Task: estimate the HSE06+D3(BJ) result for ordered W$_{0.5}$Mo$_{0.5}$S$_{2}$ [Amm2, No. 38].
Answer: cell volume per atom 17 Å^3/atom

Q: What does DFT-PBEsol give for CrIr$_{3}$ [Pm-3m, No. 221] (ε_[111] = +2%, uniaxial)?
A: The cell volume per atom is 14 Å^3/atom.

Q: What does DFT-PBEsol give for Rh2CuAl3 [P4/mmm]?
A: The cell volume per atom is 13 Å^3/atom.

Task: estimate the PET-OMat-S (machine-learned potential) result for Al$_{2}$Na$_{2}$SSe$_{3}$ [P1, No. 1].
Answer: cell volume per atom 26 Å^3/atom